Calculated properties

hexagonal Au$_{2}$Ag$_{7}$ (P-62m)
functional: EAM (force field)
V/N: 17.3 Å3/atom